Task: estimate the r2SCAN+rVV10 result for isolated Sr atom on a suspended pristine 1T-TiS2 monolayer (where it lands).
Answer: atoms-in-molecules (AIM) charge on Sr 1.57 e and shortest Sr-S distance 2.73 Å